{"formula": "a-Si3N4 with 4.3 F/nm² and 4.3 NH/nm²", "case": "C atom (in C2H3O2; bonded to 3 H and C) of reacted acetic acid (split into C2H3O2 (on Si) and H (on N)), coverage 0.86 per nm²", "xc": "r²SCAN on r²SCAN+rVV10 geometries", "remark": "one small patch, and a learned potential made the glass; the surface is metastable, as it has a lower form; other products may be lower", "Bader charge on C in the ground state [e]": 0.05, "final-state partial charge on C from Bader analysis, including the charge of the core hole [e]": -1.08, "screening electrons gained by the adsorbate with the core hole (Bader count, which overstates charge transfer)": 0.10}
{"formula": "surface step MoF6* + Si* → MoF5* + SiF* on the Mo/Si-terminated (110) surface of tetragonal MoSi2", "xc": "rev-vdW-DF2", "remark": "this method puts whole depositions too far uphill", "reaction energy at infinite separation of the adsorbed species [eV]": -1.94}